First-principles data

We ran r2SCAN meta-GGA on an O atom (bonded to 2 Ga and 1 Zn; 3.57 Å from the defect) at an O vacancy (charge 0; the missing O was bonded to 1 In and 2 Zn; nearest metals In at 1.7 Å, Zn at 1.7 Å, Zn at 2.9 Å, Ga at 3.1 Å and Ga at 3.3 Å) in low-density non-crystalline InGaZnO4 (mass density 5.24 g/cm³) (remark: such values missed their lab check; a learned potential made the glass) and found that its NQCC C_Q for ¹⁷O is 5.99 MHz and its EFG asymmetry parameter η is 0.30. We ran r2SCAN meta-GGA on an O atom (bonded to 1 In and 3 Zn; 3.26 Å from the defect) at an O vacancy (charge 0; the missing O was bonded to 1 In, 1 Ga and 1 Zn; nearest metals Ga at 1.4 Å, Zn at 1.5 Å, In at 2.8 Å, Ga at 3.3 Å and Zn at 3.5 Å) in a-In–Ga–Zn–O with cation ratio In:Ga:Zn = 1:1:4 (remark: such values missed their lab check; a learned potential made the glass) and found that its NQCC C_Q for ¹⁷O is -2.74 MHz and its EFG asymmetry parameter η is 0.76. We ran r2SCAN with semicore states on an O atom (bonded to 2 Ga and 1 Zn at 1.79 to 2.17 Å) in amorphous Ga-Zn oxide (Ga:Zn = 2:1) (defect-free, quenched sample 2) (remark: such values missed their lab check; a learned potential made the glass) and found that its NQCC C_Q for ¹⁷O is 4.29 MHz. When an O atom (bonded to 1 In and 2 Zn at 1.91 to 2.11 Å) in a-In–Ga–Zn–O with cation ratio In:Ga:Zn = 2:2:1 (pristine, quenched model 3) is calculated with LAK on r2SCAN geometries (remark: such values missed their lab check; a learned potential made the glass), the NQCC C_Q for ¹⁷O is 4.42 MHz. We ran HSE06 on r2SCAN geometries on an O atom (bonded to 2 In and 2 Zn at 1.95 to 2.20 Å) in a-In–Ga–Zn–O with cation ratio In:Ga:Zn = 5:1:3 (pristine, quenched model 4) (remark: such values missed their lab check; a learned potential made the glass) and found that its NQCC C_Q for ¹⁷O is -1.90 MHz. We ran r2SCAN meta-GGA on an O atom (bonded to 3 In; 1.91 Å from the defect) at an O vacancy holding two H (charge +2; as one H on metal and a hydroxyl; the missing O was bonded to 3 In; nearest metals In at 1.8 Å, In at 2.2 Å, In at 2.3 Å, In at 3.7 Å and In at 3.7 Å) in amorphous In-Ga mixed oxide with a molar In-to-Ga ratio of 3:1 (remark: such values missed their lab check; a learned potential made the glass) and found that its NQCC C_Q for ¹⁷O is 4.90 MHz and its EFG asymmetry parameter η is 0.23. When an O atom (bonded to 1 In and 3 Ga; 3.89 Å from the defect) at interstitial H (charge +1; as a hydroxyl; nearest metals Ga at 2.4 Å, Ga at 2.6 Å, In at 2.7 Å, Ga at 2.9 Å and Ga at 3.6 Å) in amorphous In-Ga oxide (In:Ga = 1:5) is calculated with LAK on r2SCAN geometries (remark: such values missed their lab check; a learned potential made the glass), the NQCC C_Q for ¹⁷O is -2.51 MHz. We ran LAK on r2SCAN geometries on an O atom (bonded to 3 In; 3.05 Å from the defect) at interstitial H (charge -1; as a hydroxyl; nearest metals Zn at 2.4 Å, Zn at 2.4 Å, Zn at 2.6 Å, In at 2.6 Å and In at 2.7 Å) in a-In–Ga–Zn–O with cation ratio In:Ga:Zn = 3:1:2 (remark: such values missed their lab check; a learned potential made the glass; it may ionize in a larger cell; metals trap two of the electrons, and in HSE06 such forms are almost never as stable as charge +1) and found that its NQCC C_Q for ¹⁷O is 5.57 MHz. We ran r2SCAN meta-GGA on an O atom (bonded to 1 In and 3 Zn; 3.67 Å from the defect) at interstitial H (charge -1; as H on metal; nearest metals Zn at 1.7 Å, Zn at 1.8 Å, In at 2.2 Å, Zn at 3.3 Å and Zn at 3.3 Å) in amorphous In-Zn mixed oxide with a molar In-to-Zn ratio of 1:1 (remark: such values missed their lab check; a learned potential made the glass; usually not the lowest form at this charge; includes a lasting rearrangement of the glass) and found that its NQCC C_Q for ¹⁷O is -2.18 MHz and its EFG asymmetry parameter η is 0.74. When an O atom (bonded to 2 In and 2 Zn; 2.72 Å from the defect) at an O vacancy holding one H (charge -1; as H on metal; the missing O was bonded to 3 In; nearest metals In at 2.1 Å, In at 2.1 Å, In at 2.2 Å, Ga at 3.3 Å and In at 3.3 Å) in a-In–Ga–Zn–O with cation ratio In:Ga:Zn = 2:1:2 is calculated with LAK on r2SCAN geometries (remark: such values missed their lab check; a learned potential made the glass; metals trap two of the electrons, and in HSE06 such forms are almost never as stable as charge +1), the NQCC C_Q for ¹⁷O is 1.61 MHz. We ran r2SCAN meta-GGA on an O atom (bonded to 3 In and 1 Ga; 2.90 Å from the defect) at an O vacancy holding one H (charge +1; as H on metal; the missing O was bonded to 2 In and 1 Ga; nearest metals In at 2.1 Å, In at 2.1 Å, Ga at 2.8 Å, Zn at 3.7 Å and Ga at 3.9 Å) in amorphous In-Ga-Zn oxide (In:Ga:Zn = 2:1:1) (remark: such values missed their lab check; a learned potential made the glass; includes a lasting rearrangement of the glass) and found that its NQCC C_Q for ¹⁷O is -1.96 MHz and its EFG asymmetry parameter η is 0.69. When an O atom (bonded to 3 In; 3.97 Å from the defect) at an O vacancy holding two H (charge 0; as two H on metals; the missing O was bonded to 3 Ga; nearest metals Ga at 1.8 Å, Ga at 2.0 Å, Ga at 2.4 Å, Ga at 2.8 Å and Zn at 3.2 Å) in a-In–Ga–Zn–O with cation ratio In:Ga:Zn = 1:4:1 is calculated with r2SCAN meta-GGA (remark: such values missed their lab check; a learned potential made the glass), the NQCC C_Q for ¹⁷O is 6.42 MHz and the EFG asymmetry parameter η is 0.17. When an O atom (bonded to 4 Zn; 3.00 Å from the defect) at an O vacancy holding one H (charge +1; as H on metal; the missing O was bonded to 1 In and 4 Zn; nearest metals Zn at 1.8 Å, Zn at 2.2 Å, In at 2.2 Å, Zn at 2.6 Å and Zn at 2.7 Å) in amorphous In-Zn mixed oxide with a molar In-to-Zn ratio of 1:5 is calculated with HSE06 on r2SCAN geometries (remark: such values missed their lab check; a learned potential made the glass), the NQCC C_Q for ¹⁷O is 3.34 MHz. We ran LAK on r2SCAN geometries on an O atom (bonded to 4 In; 2.59 Å from the defect) at an O vacancy holding one H (charge +1; as H on metal; the missing O was bonded to 3 In and 1 Ga; nearest metals In at 2.2 Å, In at 2.2 Å, In at 2.3 Å, Ga at 2.4 Å and In at 3.1 Å) in a-In–Ga–Zn–O with cation ratio In:Ga:Zn = 4:1:1 (remark: such values missed their lab check; a learned potential made the glass; the sign means little, as η is near 1) and found that its NQCC C_Q for ¹⁷O is 2.74 MHz. When an O atom (bonded to 2 Ga; 3.88 Å from the defect) at interstitial H (charge -1; as a hydroxyl; nearest metals Zn at 2.5 Å, Zn at 2.7 Å, Zn at 2.8 Å, Ga at 2.9 Å and Ga at 3.0 Å) in amorphous Ga-Zn mixed oxide with a molar Ga-to-Zn ratio of 1:2 is calculated with HSE06 on r2SCAN geometries (remark: such values missed their lab check; a learned potential made the glass; it may ionize in a larger cell; metals trap two of the electrons, and in HSE06 such forms are almost never as stable as charge +1), the NQCC C_Q for ¹⁷O is -5.20 MHz. When an O atom (bonded to 2 In and 1 Ga; 1.78 Å from the defect) at interstitial H (charge +1; as a hydroxyl; nearest metals Ga at 2.4 Å, In at 2.6 Å, In at 2.7 Å, In at 2.8 Å and In at 3.1 Å) in a-In–Ga–Zn–O with cation ratio In:Ga:Zn = 2:1:3 is calculated with LAK on r2SCAN geometries (remark: such values missed their lab check; a learned potential made the glass), the NQCC C_Q for ¹⁷O is 3.77 MHz. We ran HSE06 on r2SCAN geometries on an O atom (bonded to 3 In; 2.93 Å from the defect) at an O vacancy (charge +2; the missing O was bonded to 2 In and 1 Ga; nearest metals Ga at 1.8 Å, In at 2.5 Å, In at 2.6 Å, In at 2.9 Å and In at 3.4 Å) in amorphous In-Ga mixed oxide with a molar In-to-Ga ratio of 2:1 (remark: such values missed their lab check; a learned potential made the glass; includes a lasting rearrangement of the glass) and found that its NQCC C_Q for ¹⁷O is -4.49 MHz. We ran r2SCAN meta-GGA on an O atom (bonded to 2 In and 2 Zn at 2.01 to 2.17 Å) in a-In–Ga–Zn–O with cation ratio In:Ga:Zn = 5:1:6 (pristine, quenched model 1) (remark: such values missed their lab check; a learned potential made the glass) and found that its NQCC C_Q for ¹⁷O is 2.82 MHz and its EFG asymmetry parameter η is 0.13. We ran LAK on r2SCAN geometries on an O atom (bonded to 4 In; 3.34 Å from the defect) at an O vacancy (charge 0; the missing O was bonded to 3 In; nearest metals In at 1.9 Å, In at 2.0 Å, In at 2.3 Å, In at 3.5 Å and In at 3.8 Å) in a-In–Ga–Zn–O with cation ratio In:Ga:Zn = 10:1:1 (remark: such values missed their lab check; a learned potential made the glass; it may ionize in a larger cell) and found that its NQCC C_Q for ¹⁷O is 2.46 MHz. When an O atom (bonded to 1 In, 1 Ga and 1 Zn at 1.78 to 2.13 Å) in a-In–Ga–Zn–O with cation ratio In:Ga:Zn = 1:1:2 (pristine, quenched model 1) is calculated with r2SCAN meta-GGA (remark: such values missed their lab check; a learned potential made the glass; the sign means little, as η is near 1), the NQCC C_Q for ¹⁷O is -3.82 MHz and the EFG asymmetry parameter η is 1. We ran r2SCAN with semicore states on an O atom (bonded to 3 Ga at 1.84 to 2.06 Å) in amorphous-phase Ga2O3 (pristine, quenched model 3) (remark: such values missed their lab check; a learned potential made the glass) and found that its NQCC C_Q for ¹⁷O is 5.81 MHz. We ran r2SCAN with semicore states on an O atom (bonded to 1 Ga and 3 Zn at 1.90 to 2.04 Å) in a-In–Ga–Zn–O with cation ratio In:Ga:Zn = 1:3:6 (pristine, quenched model 3) (remark: such values missed their lab check; a learned potential made the glass) and found that its NQCC C_Q for ¹⁷O is -2.25 MHz. We ran r2SCAN meta-GGA on an O atom (bonded to 3 In at 2.06 to 2.11 Å) in amorphous In-Zn mixed oxide with a molar In-to-Zn ratio of 2:1 (pristine, quenched model 1) (remark: such values missed their lab check; a learned potential made the glass; the sign means little, as η is near 1) and found that its NQCC C_Q for ¹⁷O is -4.24 MHz and its EFG asymmetry parameter η is 0.96. We ran r2SCAN meta-GGA on an O atom (bonded to 3 In and 1 Ga; 3.00 Å from the defect) at an O vacancy holding two H (charge +2; as one H on metal and a hydroxyl; the missing O was bonded to 1 In and 2 Ga; nearest metals In at 2.0 Å, Ga at 2.2 Å, Ga at 2.2 Å, Ga at 3.2 Å and In at 3.3 Å) in amorphous In-Ga mixed oxide with a molar In-to-Ga ratio of 1:1 (remark: such values missed their lab check; a learned potential made the glass; the structure isn't a minimum in HSE06) and found that its NQCC C_Q for ¹⁷O is 3.02 MHz and its EFG asymmetry parameter η is 0.38. When an O atom (bonded to 2 In and 1 Ga; 2.78 Å from the defect) at interstitial H (charge +1; as a hydroxyl; nearest metals Ga at 2.4 Å, Ga at 2.5 Å, Ga at 2.5 Å, Ga at 2.7 Å and In at 3.2 Å) in amorphous In-Ga-Zn oxide (In:Ga:Zn = 1:3:2) is calculated with HSE06 on r2SCAN geometries (remark: such values missed their lab check; a learned potential made the glass), the NQCC C_Q for ¹⁷O is 4.17 MHz. We ran LAK on r2SCAN geometries on an O atom (bonded to 2 Ga and 2 Zn; 2.71 Å from the defect) at an O vacancy holding one H (charge +1; as H on metal; the missing O was bonded to 2 Ga and 1 Zn; nearest metals Zn at 1.9 Å, Ga at 2.1 Å, Ga at 2.2 Å, Ga at 3.2 Å and Zn at 3.2 Å) in amorphous Ga-Zn mixed oxide with a molar Ga-to-Zn ratio of 1:1 (remark: such values missed their lab check; a learned potential made the glass) and found that its NQCC C_Q for ¹⁷O is -2.21 MHz. We ran HSE06 on r2SCAN geometries on an O atom (bonded to 4 In at 2.15 to 2.55 Å) in a-In–Ga–Zn–O with cation ratio In:Ga:Zn = 3:1:1 (pristine, quenched model 1) (remark: such values missed their lab check; a learned potential made the glass) and found that its NQCC C_Q for ¹⁷O is 2.68 MHz. We ran LAK on r2SCAN geometries on an O atom (bonded to 3 In at 2.04 to 2.10 Å) in amorphous In-Zn mixed oxide with a molar In-to-Zn ratio of 5:1 (pristine, quenched model 1) (remark: such values missed their lab check; a learned potential made the glass) and found that its NQCC C_Q for ¹⁷O is 4.59 MHz. We ran r2SCAN meta-GGA on an O atom (bonded to 4 In at 2.10 to 2.38 Å) in amorphous-phase In2O3 (pristine, quenched model 2) (remark: such values missed their lab check; a learned potential made the glass; the sign means little, as η is near 1) and found that its NQCC C_Q for ¹⁷O is -2.25 MHz and its EFG asymmetry parameter η is 0.97.